{"compound": "Al diffusion along the Σ11 (113)[1-10] symmetric tilt grain boundary in fcc Cu", "method": "DFT-PBEsol", "remark": "the same calculation in r2SCAN missed its lab check", "segregation energy relative to the most stable site in bulk Cu (negative = favourable) [eV]": -0.11}